DFT results

Task: estimate the DFT-LDA result for a substitutional S impurity at the P site in YFe2GeP [I4mm, #107] (1 in 5) (remark: doubtful: it includes the strain energy of another functional's geometry).
Answer: substitution energy 0.10 eV

Q: What does GGA-PBEsol give for a substitutional Al impurity at the Nb site in NbAu2 [P6/mmm, #191] (1 in 9)?
A: The density of states within about 0.4 eV of the Fermi level is 0.430 states/eV per atom.

Q: What does r2SCAN meta-GGA give for the (100) facet of Sn5As4P [I4/mmm, #139] (4.0 Å film)?
A: The work function is 5.21 eV.

Task: estimate the optPBE-vdW result for Al2B6P2Sb5As [Cm].
Answer: density of states within about 0.4 eV of the Fermi level 0.114 states/eV per atom

Q: What does r2SCAN meta-GGA give for the (311) facet of dinickel boride [Fm-3m, #225] (8.7 Å film)?
A: The mean distance to the nearest neighbour is 1.986 Å, the distance between the film's outermost nuclei is 7.585 Å and the shortest distance between two atoms is 1.912 Å.

Q: What does r2SCAN+D3(BJ) give for a sheet of Ni2PTe2 [P63/mmc] (3 layers)?
A: The cleavage energy is 0.47 J/m².

Task: estimate the vdW-DF-cx result for a substitutional Au impurity at the In site in 3R-silver indium oxide (1 in 7).
Answer: calculated gap between filled and empty levels 0.000 eV

Task: estimate the GGA-PBEsol result for the (11-20) facet of FeCoNi3 [R3m, #160] (6.1 Å film).
Answer: work function 4.51 eV